Simulation summary

Formula	Space group	Method	Density [g/cm³]	Formation energy with respect to competing phases [meV per atom]	Cohesive energy E<sub>c</sub> [eV per atom]
Li24Nb7MoO32	Cm	DFT-r2SCAN	4.01	9	5.38